Computed values

1. gas-phase negative ion formation via e⁻ + SnFBr2 → SnFBr⁻ + Br: PBE0-D3(BJ)//ωB97X-D3(BJ) (remark: not checked against measurements) 0 K thermochemical threshold energy -0.06 eV
2. the gas-phase dissociative ionization e⁻ + HfCl2Br → HfClBr + Cl⁺ + 2 e⁻: B2GP-PLYP-D3(BJ)//ωB97X-D3(BJ) (remark: not checked against measurements) 0 K thermochemical threshold energy 18.09 eV